crystal; symmetry; system; method; result
Ni7AuSn8; P-3m1; -; LDA; near-Fermi-level density of states (DOS, window half-width ≈ 0.4 eV) 0.484 states/eV per atom
ilmenite-type ZnTiO3; -; uniaxial strain ε = +1% along [0001]; HSE; average lateral strain -0.205 %